Task: estimate the PBE+D3(BJ) result for a sheet of GeSSe [P3m1] (2 layers).
Answer: cleavage energy 0.36 J/m2

Task: estimate the rVV10 result for a 2D sheet of InGaSe2 [No. 8] (thickness of 4 layers).
Answer: cleavage energy 0.46 J/m2